Within HSE, tantalum in an interstitial position (Ta_{i}) in CuAu-I Ga0.5Al0.5As (atomically ordered alloy) (remark: a lower state may be missing; this method missed its lab check on levels) is found to have a full width at half maximum of the emission band at 300 K for electron capture at charge +2 of 0.23 eV.

A cerium-for-indium substitution (Ce_{In}) in rhombohedral Ga1 In1 O4 Zn1 (R3m, no. 160) was studied in DD-RSH-CAM (remark: not checked against measurements), where its emission FWHM at 300 K for hole capture in charge state 0 equals 0.73 eV.